PdRhMo2 (P4/mmm) / r²SCAN / EFG asymmetry parameter η at the Pd site 0.00 / size of the Pd NMR quadrupolar coupling CQ 11.9 MHz / highest-frequency Pd NQR line 3.58 MHz
LiCl2F8 (C2/c) / r2SCAN+rVV10 / electric field gradient Vzz at Li 0.09 ×10²¹ V/m² / EFG asymmetry parameter η at the Li site 0.63 / size of the Li NMR quadrupolar coupling CQ 0.089 MHz / highest-frequency Li NQR line 0.047 MHz / electric field gradient Vzz at Cl -60.8 ×10²¹ V/m² / EFG asymmetry parameter η at the Cl site 0.02